Computed values

FeZrSbO6 in P312, No. 149 by Boltzmann equation in r²SCAN+U (remark: without scattering by spins) → ratio of maximum to minimum directional lattice thermal conductivity at room temperature from the Boltzmann transport equation with r2SCAN+U 1.02, smallest eigenvalue of the κ_lat tensor (r2SCAN+U, T = 300 K) 12.77 W m-1 K-1, average lattice thermal conductivity at room temperature from the Boltzmann transport equation with r2SCAN+U 12.86 W m-1 K-1
ScV2O6 in Cm by Boltzmann equation in r²SCAN+U (remark: without scattering by spins) → ratio of maximum to minimum directional lattice thermal conductivity at room temperature from the Boltzmann transport equation with r2SCAN+U 2.35, minimum over directions of the lattice thermal conductivity κ_l at room temperature from Boltzmann transport using r2SCAN with a Hubbard U correction 1.52 W m-1 K-1, average κ_lat (r2SCAN+U, 300 K) 2.90 W m-1 K-1
schafarzikite-type NiSb2O4 by Boltzmann equation in r²SCAN+U (remark: without scattering by spins) → ratio of maximum to minimum directional lattice thermal conductivity at room temperature from the Boltzmann transport equation with r2SCAN+U 1.43, smallest eigenvalue of the κ_lat tensor (r2SCAN+U, T = 300 K) 2.87 W m-1 K-1, average lattice thermal conductivity at room temperature from the Boltzmann transport equation with r2SCAN+U 3.29 W m-1 K-1
MgCrF6 in R-3 by Boltzmann equation in r²SCAN+U (remark: without scattering by spins) → ratio of maximum to minimum directional lattice thermal conductivity at room temperature from the Boltzmann transport equation with r2SCAN+U 1.36, minimum over directions of the lattice thermal conductivity κ_l at room temperature from Boltzmann transport using r2SCAN with a Hubbard U correction 5.84 W m-1 K-1, average κ_lat (r2SCAN+U, 300 K) 6.53 W m-1 K-1